First-principles data

[harmonic transition-state theory on optB88-vdW//rev-vdW-DF2] (CH3)3CN(ads) → CH3C(CH2)(CH3)N(ads) + H(ads) on the Mo(110) surface (remark: the same calculation in rev-vdW-DF2 missed its lab check on barriers): log10 of the forward rate constant in s⁻¹ (200 °C) = 4.1, log10 of the forward rate constant in s⁻¹ (300 °C) = 5.6, log10 of the forward rate constant in s⁻¹ (400 °C) = 6.7, log10 of the backward rate constant in s⁻¹ (300 °C, per site at unit coverages) = 3.9
[harmonic transition-state theory on r2SCAN+rVV10//rev-vdW-DF2] the reaction TiI4* → TiI3* + I* on Si-terminated C54-TiSi2(111) precovered with 8.8 Si per nm², 1.36 nm² cell (remark: the same calculation in rev-vdW-DF2 missed its lab check on clean surfaces' barriers; may be too fast, as any rise to the separated fragments isn't counted): log10 of the forward rate constant in s⁻¹ (200 °C) = 10.9, log10 of the forward rate constant in s⁻¹ (300 °C) = 11.1, log10 of the forward rate constant in s⁻¹ (400 °C) = 11.3, log10 of the reaction probability per collision from the gas (300 °C) = 0.0
[harmonic transition-state theory on rev-vdW-DF2] CCOH(ads) → CCO(ads) + H(ads) on the Cu(111) surface (remark: this method missed its lab check on barriers): log10 of the forward rate constant in s⁻¹ (200 °C) = 8.6, log10 of the forward rate constant in s⁻¹ (300 °C) = 9.4, log10 of the forward rate constant in s⁻¹ (400 °C) = 9.9, log10 of the backward rate constant in s⁻¹ (300 °C, per site at unit coverages) = -0.6
[harmonic transition-state theory on RPBE//rev-vdW-DF2] splitting of chemisorbed Ru(PF2) into a ruthenium adatom and adsorbed PF2 on Ru(0001) (remark: the saddle has no imaginary mode on a rigid slab): log10 of the forward rate constant in s⁻¹ (200 °C) = 7.4, log10 of the forward rate constant in s⁻¹ (300 °C) = 8.3, log10 of the forward rate constant in s⁻¹ (400 °C) = 8.9, log10 of the backward rate constant in s⁻¹ (300 °C, per site at unit coverages) = 7.7